compound & system & method & internuclear distance of the carbon-hydrogen bond [Å] & bond distance R(C–C) [Å] & vertical offset Δz from the highest non-H atom of the pre-adsorption surface [Å] \\
\hline
OH-terminated α-cristobalite SiO2(101) bearing 4.9 single Si–OH groups per square nanometer & C atom (in a molecule with no bond to the surface; bonded to 3 H and C; one of 3 alike) of intact adsorbed tBuCOOH, coverage 0.61 × 10¹⁴ cm⁻² & r²SCAN+rVV10 & 1.09 & 1.53 & 3.8 \\